Within rev-vdW-DF2, the band of the Hf-O stretch of OH bonded to Hf (mixed with the bend of OH bonded to Hf; the 2nd highest in wavenumber of 3 such; one mode per cell) at the reacting site after the step O-HfCl(OH)2* + H2O → O-Hf(OH)3* + HCl (earlier: HfCl4 binds at O-H and loses Cl as HCl, then H2O replaces the grafted group's Cl with OH, releasing HCl (twice)) on OH-terminated α-cristobalite SiO$_{2}$(101) with 4.9 single Si-OH groups per nm² (computational cell 1.6 nm² in area) (remark: the product may have lower forms) is found to have a mean length of the stretching bonds of 1.999 Å.
Within rev-vdW-DF2, the band of the symmetric Ir-O stretch of O bonded to C and Ir (mixed with the C-C stretch of CH3 bonded to C; one mode per cell) at the reacting site after the step Si-H* + Ir(acac)3 → Si-Ir(acac)2* + Hacac on H-terminated Si(100)-(2×1) (one H per dimer atom) (computational cell 1.2 nm² in area) (remark: the product may have lower forms) is found to have a mean length of the stretching bonds of 2.012 Å.
The band of the symmetric Mo-C stretch of CH3 bonded to three Mo (one mode per cell) at the reacting site after the step NMe2* → NMe* + CH3* (earlier: NMe2 is adsorbed alone) on bare molybdenum (110) substrate (computational cell 1.1 nm² in area) was studied in rev-vdW-DF2 (remark: the product may have lower forms), where its mean length of the stretching bonds equals 2.350 Å.
Within r²SCAN+rVV10, the band of the O-H stretch of hydrogen-bonded OH bonded to two Hf (one mode per cell) at the reacting site before the step O-H* + AlMe3 → O-AlMe2* + CH4 on hydroxylated monoclinic HfO2(-111), with 2.3 terminal OH and 2.3 bridging OH per nm² (1.3 nm² cell) is found to have a mean length of the stretching bonds of 0.997 Å, a Cartesian force constant between the bond's two atoms (along the bond) of 34.0 eV/Å² and a hydrogen-bond length from H to O of 1.73 Å.
The band of the free N-H stretch of hydrogen-bonded NH2 bonded to Si (one mode per cell) at the reacting site after the step N-HfCl2(NH2)* + NH3 → N-HfCl(NH2)2* + HCl (earlier: HfCl4 binds at N-H and loses Cl as HCl, then NH3 replaces the grafted group's Cl with NH2, releasing HCl) on β-Si$_{3}$N$_{4}$(0001) with 6.0 NH$_{2}$/nm² and 6.0 NH/nm² (computational cell 1.5 nm² in area) was studied in rev-vdW-DF2 (remark: the product may have lower forms), where its mean length of the stretching bonds equals 1.022 Å.